DFT results

Compound; Symmetry; Theory; Magnetic moment [μB per atom]
Ca3AgHClF3; #44; DFT-r2SCAN; 0.0
ordered Hg0.5Zn0.5O; #122; r²SCAN+rVV10; 0.0
Ba2Pt2PbGe; #4; DFT-r2SCAN; 0.0
Y2Bi4O8Te; P4/mmm; DFT-r2SCAN; 0.0
Ir3Bi2S2; #166; DFT-r2SCAN; 0.0
hexagonal perovskite BaNiO3; -; r²SCAN+U+rVV10; 0.0
Au5Sb2; #166; rev-vdW-DF2; 0.0
AgNiCoO4; #31; HSEsol; 0.0
FeNbO4; Pmmn; r²SCAN+U; 0.0
Ba3Cu26O16; R32; r²SCAN+U; 0.0
HgMo3Se6; #12; r²SCAN+rVV10; 0.0
CsCl2F; #160; DFT-r2SCAN; 0.0
ScNb2O2N3; Cmcm; DFT-r2SCAN; 0.0
Ti2W3Re2Os; #166; DFT-r2SCAN; 0.0
Nb3W; #71; DFT-r2SCAN; 0.0
La5Bi2O6; #139; DFT-r2SCAN; 0.0
ordered Mg0.5Zn0.5S; #156; DFT-r2SCAN; 0.0
Cu2ZnGeTe4; I-42m; r²SCAN+rVV10; 0.0
CuNi3O4; #140; r²SCAN+U; 0.0
Rb8In27Sb19; R3; r²SCAN+rVV10; 0.0
Ti6GaSbH2; #123; DFT-r2SCAN; 0.0
MgCu2Ge; #62; DFT-r2SCAN; 0.0
NaAsP2O7; #1; DFT-r2SCAN; 0.0
Cu3Ga3Al4; #229; DFT-r2SCAN; 0.0